DFT results

Rb4F3Br (Pmmm)
functional: r2SCAN
electron effective mass: 0.47 electron masses

cubic RhMnTe (F-43m)
functional: PBEsol
density of states within about 0.2 eV of the Fermi level: 0.420 states/eV per atom
mean Fermi velocity: 4.917 10⁵ m/s
spin polarisation near the Fermi level: 93.96 %
shear modulus (Hill average): 28.20 GPa
Young's modulus (Hill average): 78.84 GPa
elastic constant C11: 156.7 GPa

orthorhombic SnInIrCa (Cmc2_1), external pressure of 2 GPa
functional: HSE06
volume: 21.7 Å³ per atom

antifluorite magnesium methanide, +2% strain applied along the [111] axis
functional: SCAN+rVV10
volume: 13.2 Å³ per atom

tetragonal AlPt6Zr (P4/mmm)
functional: PBEsol
lowest optical phonon at the zone centre (negative if imaginary): 85.38 cm⁻¹

monoclinic In2Ca3Ge4 (C2/m)
functional: WC
formation energy: -0.50 eV per atom

Mn2Pd4InP (R-3m)
functional: r2SCAN
magnetic moment: 1.12 μB per atom

monoclinic Ta2Cr2C3 (C2/m)
functional: BLYP
density of states within about 0.2 eV of the Fermi level: 0.501 states/eV per atom

trigonal ZnScCsF6 (P312)
functional: r2SCAN
formation energy: -3.44 eV per atom

MoW3Te8 (Imm2)
functional: r2SCAN+rVV10
remark: doubtful
hole mass (harmonic mean over directions): 1.260 m_e

monoclinic Be2Ge2P3As (C2)
functional: WC
electron effective mass: 0.35 electron masses

tetragonal CdPb4S4Te (I4/m)
functional: r2SCAN
density: 7.318 g/cm³
mean distance to the nearest neighbour: 2.821 Å
lattice constant a: 9.531 Å
lattice constant c: 5.980 Å
mean distance from the Cd site to its 6 nearest neighbours: 2.879 Å